[HSE06@PBE] orthorhombic antimony telluride (space group Pnma, #62), two-dimensional structure, 1 ML: calculated smallest direct gap = 1.202 eV
[EAM (force field)] monoclinic Au₂CuPt₃ (space group C2/m, #12): bulk modulus = 224 GPa
[PBEsol] trigonal CaMg₂Sb₂(101̄1) surface (space group P3̄m1, #164), 14.2 Å thin film: electron affinity = 4.07 eV
[PBEsol] ThCr2Si2-type BaRh2As2 (space group I4/mmm), Pb substituting for As, 1 in 10: substitution energy = 1.31 eV